Compound & Space group & Theory & DOS at E_F [per eV per atom] \\
\hline
Na2HgPb & Cmcm, No. 63 & r2SCAN & 0.22 \\